Simulation summary

Formula & Symmetry & System & Method & Remark & Result \\
\hline
trigonal Y$_{9}$Al$_{3}$O$_{2}$ & P$\bar{3}$m1 & (10$\bar{1}$0) surface, top layer YAl, then 2 Y and, on the other side, top layer 2 Y, then YAlO, 2 Y and YAlO & r2SCAN meta-GGA & - & average surface energy of the two slab faces 1.21 J m-2; mean surface stress (f$_{xx}$ + f$_{yy}$)/2 (tension positive) 1.1 N/m \\
pyrite-type MgSe2 & Pa-3 & I on Se's site, in the growth that favours it most & r2SCAN with HSE06 band edges & - & E$_{form}$ at the VBM (q = +1) 1.15 eV; E$_{form}$ at the VBM (q = 0) 2.08 eV; E$_{form}$ at the VBM (q = -1) 3.75 eV \\
rhombohedral lead zirconate titanate 50/50 & R3m & substitutional Mo on the Ti site, under the most favorable growth conditions for the defect & r2SCAN with HSE06 band edges & - & formation energy with the Fermi level at midgap -0.17 eV \\
monoclinic bismuth(III) telluride & C2/m & substitutional Sb on the Te site, 4i site at (0.43, 0, 0.14), under the growth conditions most favorable for the defect & r2SCAN+rVV10 with HSE06 band edges & - & E$_{form}$ at the VBM (q = +1) 0.44 eV; E$_{form}$ at the VBM (q = 0) 0.97 eV \\
CaZrSi2O7 & C2 & La on Ca's site & r2SCAN with HSE06 band edges & further charges may be stable & zero-phonon line for hole capture in charge state 0 5.12 eV; relaxation energy for hole capture in charge state 0 1.20 eV; average phonon energy for hole capture in charge state 0 81 meV; Huang–Rhys factor (lower bound) for hole capture in the 0 charge state 14.9; classical hole capture barrier from the configuration coordinate diagram (initial charge 0) 3.22 eV; emission maximum assuming radiative hole capture by a center of charge 0 3.93 eV \\
monoclinic BiGaIr2S6 & P21/m & Pb at the Bi position & r2SCAN with HSE06 band edges & - & (1−/0) acceptor level above the valence band 0.04 eV; (1−/0) acceptor level below the conduction band 1.61 eV \\
rhombohedral KPt$_{2}$S$_{3}$ & R$\bar{3}$m & (0001) surface, top layer K, then 3 S, from the bulk band edges & HSE06 hybrid DFT & - & EA 1.7 eV \\
yavapaiite-type BaHf(PO$_{4}$)$_{2}$ & - & substitutional Cl on the O site, 4i position, fractional coordinates 0.31, 0, 0.9 & HSE06 hybrid DFT & - & (1−/1+) transition level above the valence band 4.41 eV; (1−/1+) transition level below the conduction band 2.42 eV \\